First-principles data

a-Al2O3/a-SiO2 interface with a nearby oxygen vacancy, 0.5 Å into the amorphous SiO2 from interface 1, at a site bonded to 1 Al + 1 Si by HSE06 (remark: one site in one model; this method missed its lab check) → E(+2/0) − EV, with EV of amorphous Al2O3 2.06 eV, E_CBM(a-Al2O3) − ε(+2/0) 3.37 eV, E(+2/0) − EV, with EV of amorphous SiO2 2.59 eV, E_CBM(a-SiO2) − ε(+2/0) 4.89 eV